Simulation summary

crystal, space group, case, method, remark, IP [eV]
triclinic KSb2Se4 (10-1), P-1, "terminated by K over Se, from the bulk band edges", r²SCAN+rVV10, -, 4.22
rhombohedral InLaPO (0001), R-3m, "terminated by O over La, from the bulk band edges", r²SCAN, -, 3.47
tetragonal ZnBaAsF (101), P4/nmm, "terminated by Ba over ZnF, from the bulk band edges", HSE, -, 2.62
RuSi4P4, P1, "(101) surface, ending in P over P and Si, from the bulk band edges", HSE, -, 5.90
cubic ordered Mg0.75Hg0.25Te (100), P-43m, "terminated by a half layer of MgHg over 2 Te, from the bulk band edges", r²SCAN+rVV10, -, 6.71
trigonal SbB2O4F (11-20), P32, "terminated by F (out of OF) over B (out of SbB2), O, Sb, a half layer of O and O, from the bulk band edges", r²SCAN, -, 7.45
monoclinic Sn5Ti3S12 (10-1), Pm, "terminated by Sn over S, 2 S and Sn, from the bulk band edges", HSE, -, 4.63
tetragonal CdAg2GeTe4 (112), I-4, "terminated by 3 Te over Ag2CdGe, from the bulk band edges", r²SCAN+rVV10, -, 5.35
orthorhombic SnCrAgS4 (110), Imma, "terminated by a half layer of Ag over S, from the bulk band edges", r²SCAN, -, 5.84
orthorhombic WLiSbO6 (130), Pbcn, "terminated by a half layer of O over a half layer of O and O, from the bulk band edges", r²SCAN, -, 8.70
Sr3ZnPtO6, R-3c, "(11-20) surface, ending in 2 Sr over 2 O, from the bulk band edges", HSE, -, 3.91
Pr6N3S4Br, Pnma, "(102) surface, ending in S over 2 Pr, from the bulk band edges", r²SCAN, 4f levels left out, 4.57
Sr2MnGe2O7, P-421m, "(101) surface, ending in O (out of GeO2) over Sr, O, GeO (out of GeO2) and O, from the bulk band edges", HSE, -, 5.52
wollastonite (CaSiO3), P-1, "(010) surface, ending in Si over CaO, from the bulk band edges", HSE, -, 6.65
BaDy2PdO5, P4/mbm, "(101) surface, ending in Dy over 2 O, from the bulk band edges", r²SCAN, 4f levels left out, 4.23
In4Sn3O12, P1, "(01-1) surface, ending in 2 O over O, 2 O and InO, from the bulk band edges", r²SCAN, -, 7.39
monoclinic ordered FeSe1.5S0.5 (001), Pm, "terminated by Se over Fe and Se, from the bulk band edges", r²SCAN, -, 5.00
tetragonal HgAg2SiSe4 (001), I-42m, "terminated by a half layer of Ag over 2 Se, from the bulk band edges", HSE, -, 5.41
monoclinic Mn2O4B (12-1), P21/c, "terminated by O over O, O and 2 O, from the bulk band edges", r²SCAN+U, -, 5.34
monoclinic BiNdSr2O6 (11-3), P21/c, "terminated by O (out of 3 O) over 2 O (out of 3 O) and O, from the bulk band edges", r²SCAN, 4f levels left out, 6.00
RbBF4, Pnma, "(001) surface, ending in F over F and Rb, from the bulk band edges", r²SCAN, -, 9.31
triclinic Cd(H2PO3)2·H2O (20-1), P-1, "terminated by O (out of HO) over H (out of HO) and CdH2PO3, from the bulk band edges", r²SCAN+rVV10, -, 7.99
trigonal Cu2Mg2Sr3P4 (10-10), P-3m1, "terminated by a half layer of Sr over MgCuP2, from the bulk band edges", HSE, "The ionisation energy lies outside the usual range, so it may be wrong", 1.98
BiInO3, Pnma, "(010) surface, ending in half a plane of BiO over O, from the bulk band edges", r²SCAN, -, 5.09